borophosphosilicate glass (Si28B6P4O75, B:P:Si = 3:2:14), reaction Si-O + HBr → Si-Br + H-O of one molecule with one Si-O bond, a single typical 1.61 Å bond between the attacked Si (bound to 4 O) and the leaving O (bound to 2 Si, bond angle 150°); PBE0-D3(BJ) on r²SCAN+rVV10 geometries (remark: the glass is a bond-switching model); theoretical zone-center band gap of the bare supercell before adding the molecule 7.63 eV; theoretical HOMO–LUMO gap of the reactant-complex cell at Γ 7.27 eV; theoretical gamma-point energy gap of the simulation cell at the TS geometry 6.66 eV; theoretical cell bandgap at the Γ point after the reaction 7.52 eV